Computed values

r²SCAN+rVV10 gives PbHf2GeTe2 in P63/mmc, no. 194 a D_calc of 9.44 g/cm^3, an E_hull (compound itself excluded from the hull) of 87 meV atom⁻¹, a cohesive energy of 4.92 eV per atom and a D(E_F) of 0.34 per eV per atom.
r2SCAN meta-GGA gives a Cs13NaMgGe16(210) slab in P21/c, no. 14 (remark: may be polar) a surface energy γ of 0.3 J/m2.
DD-r²SCANH with spin-orbit coupling predicts that Ga5Al3SiO14 in Cm, no. 8 has a theoretical band-gap energy of 6.5 eV.
r²SCAN+rVV10 predicts that GaAlP12N22 in Pm has a D_calc of 3.64 g/cm^3, an E_hull (compound itself excluded from the hull) of -2 meV atom⁻¹ and a cohesive energy of 4.89 eV per atom.
r2SCAN meta-GGA predicts that MnCo10Al9 in P21/m has a V/N of 11 Å3/atom.
r2SCAN meta-GGA predicts that C14 CeOs2 has a D_calc of 15.81 g/cm^3, a cohesive energy of 6.98 eV per atom and a D(E_F) of 1.034 per eV per atom.
r2SCAN meta-GGA gives Ca3InTe4 in P4/nmm, no. 129 a weighted surface energy of the Wulff shape of 0.24 J/m2, a Wulff area fraction of the main facet family of 51 %, a Wulff shape flatness of 2.24, a degree of elongation of the equilibrium particle shape of 1, a degree of sphericity of the equilibrium crystal habit of 0.76 and a formation energy of a 5 nm nanoparticle of -1.448 eV per atom.
HSE06 hybrid DFT gives SrMn3InAl7Te16 in P1, no. 1 a largest atomic magnetic moment of 4.52 μ_B and a μ_0M of 0.00 T.